Simulation summary

Compound	Symmetry	Functional	Result
MgYPdAg	F-43m	HSE06	near-Fermi-level density of states (DOS, window half-width ≈ 0.2 eV) 0.526 states/eV per atom; average Fermi velocity 7.581 10⁵ m/s
TiMoN₂	I4₁/amd	MS1	near-Fermi-level density of states (DOS, window half-width ≈ 0.2 eV) 0.572 states/eV per atom